Simulation summary

When the (100) facet of tetragonal Ni3Rh4Ge (space group I4/mmm, tetragonal) (5.7 Å film) is calculated with r2SCAN, the magnetization M is 0.7 μ_B/atom.

We ran r2SCAN on a (110) film of GdPtSi (about 7 Å thick, with Ni for the outermost Pt) and found that its magnetization M is 2.5 μ_B/atom.

When an atomically thin sheet of orthorhombic VSe5 (space group Cmcm, orthorhombic) (2 layers) is calculated with rVV10, the magnetization M is 0.2 μ_B/atom.

When the (11-20) facet of rhombohedral Ni3Co3Fe (space group R3m, rhombohedral) (6.1 Å film) is calculated with r2SCAN, the magnetization M is 1.6 μ_B/atom.

We ran BEEF-vdW on the (101) facet of tetragonal FePdOTe (space group P4/nmm, tetragonal) (7.0 Å film) and found that its magnetization M is 0.8 μ_B/atom.

We ran LDA on the (11-20) surface of PbMn2Cl6 (space group P-31m) (9.7 Å film) and found that its magnetization M is 1.1 μ_B/atom.

We ran PBEsol on a thin film exposing the (100) face of CoRh2W (about 8 Å thick ({0001} on the underlying hexagonal axes), with Mo for the outermost Co) and found that its magnetization M is 0.1 μ_B/atom.

When the (010) surface of Na2Cu2CrTe4 (space group C2/m) (5.9 Å film) is calculated with PBEsol, the magnetization M is 0.4 μ_B/atom.

When cubic Pd4FeZr (space group F-43m, cubic) is calculated with r2SCAN-L, the magnetization M is 0.5 μ_B/atom.

We ran PBEsol on cubic Be3MnSe4 (space group P-43m, cubic) (remark: not the ground state) and found that its magnetization M is 0.6 μ_B/atom.

We ran HSE06 on the (110) surface of Co2AlSi (space group Fm-3m) (5.9 Å film) and found that its magnetization M is 0.5 μ_B/atom.

When rhombohedral CoIr (space group R-3m, rhombohedral) is calculated with LDA, the magnetization M is 0.8 μ_B/atom.

When the (100) facet of tetragonal NiVBaAs2 (space group I-4m2, tetragonal) (4.0 Å film) is calculated with HSE06, the magnetization M is 0.2 μ_B/atom.

We ran HSE06 on the (11-20) facet of rhombohedral CuNiF6 (space group R-3, rhombohedral) (9.7 Å film) (remark: doubtful: the run may have ended in a false, metastable or unconverged electronic or spin state) and found that its magnetization M is 0.4 μ_B/atom.

We ran HISS on the (010) surface of MnFe2Ga (space group Immm) (6.0 Å film) and found that its magnetization M is 2.4 μ_B/atom.

When a thin film exposing the (010) face of Fe2P2O7 (about 12 Å thick, with Cr for the outermost Fe) is calculated with r2SCAN, the magnetization M is 0.7 μ_B/atom.